Computed values

Task: estimate the DFT-PBEsol result for Nb<sub>6</sub>TeS (space group No. 200) (remark: doubtful: the cell and its end members may not have kept one structure).
Answer: energy of mixing from Nb3Te and Nb3S in the Pm-3n structure 45.19 meV/atom